Simulation summary

Compound, Symmetry, Functional, Formation energy [eV per atom]
tetragonal CsRb2CrO4, I-42m, r²SCAN+U, -1.93
monoclinic CaFe(SO4)2, C2/m, r²SCAN+U, -2.01
tetragonal Ra2Ca2P2O, I4/mmm, r²SCAN+rVV10, -1.84
hexagonal YZr2Ga6, P6/mmm, DFT (r2SCAN), -0.62